| compound | space group | system | theory | electronic contribution to the dielectric constant | measured |
|---|---|---|---|---|---|
| rock-salt silver(I) bromide | Fm-3m | geometry optimized at the r²SCAN-D4 level | r²SCAN | 5.29 | electronic permittivity = 4.6 |